Simulation summary

According to r2SCAN meta-GGA, InCa2 [#62] (at the r2SCAN equilibrium geometry, lattice constants ordered b < a < c) has a ballistic conductance per area (across the (001) plane) of 0.140 ×10¹⁵ S/m², a ballistic conductance per area (across the (100) plane) of 0.206 ×10¹⁵ S/m², a ballistic conductance per area (across the (010) plane) of 0.217 ×10¹⁵ S/m², a ballistic conductance per area (across the (110) plane) of 0.206 ×10¹⁵ S/m², a ballistic conductance per area (across the (101) plane) of 0.181 ×10¹⁵ S/m² and a ballistic conductance per area (across the (011) plane) of 0.200 ×10¹⁵ S/m². According to PBEsol on HSE06 geometries, the model's 3 Hf atoms bonded to seven O in the amorphous HfSiO4 in a stack of HfSiO4-covered Si(001) (remark: atoms' shifts narrowly missed their lab check; one small model of the interface; the frozen core made Hf's shifts 21% too large in test molecules) has a mean initial-state Hf 4f binding-energy shift (relative to the mean line inside the amorphous HfSiO4) of -0.01 eV, a lowest initial-state Hf 4f binding-energy shift (relative to the mean line inside the amorphous HfSiO4) of -0.60 eV and a highest initial-state Hf 4f binding-energy shift (relative to the mean line inside the amorphous HfSiO4) of 0.68 eV. According to PBEsol on r²SCAN+rVV10 geometries, anatase TiO2 with 4 interstitial H and 1 Ti vacancy in 16 formula units (most stable configuration found, cell and ions fully relaxed, P-4 symmetry, ideal anatase axes (a ≤ b)) (remark: not checked against measurements) has a mean Born effective charge of Ti along a of 6.50 e, a mean Born effective charge of Ti along b of 6.50 e, a mean Born effective charge of Ti along c of 5.44 e, a mean Born effective charge of O along a of -3.16 e, a mean Born effective charge of O along b of -3.16 e and a mean Born effective charge of O along c of -2.62 e. At the HSE06 ΔSCF on r²SCAN geometries level, an In atom (with a share of the trapped electrons; neighbours O at 2.15, 2.16, 2.21 and 2.23 Å; nearest metal In at 2.89 Å; 2.04 Å from the defect) at an O vacancy (charge 0; the missing O was bonded to 2 In and 1 Ga; nearest metals In at 1.9 Å, In at 2.0 Å, Ga at 2.9 Å, Zn at 3.9 Å and Zn at 4.0 Å) in amorphous InGaZnO4 with a low mass density of 5.53 g cm⁻³ (remark: not checked against measurements; a learned potential made the glass) shows a core-level In 3d binding-energy shift (relative to its element's mean in the defect-free film) of -0.34 eV.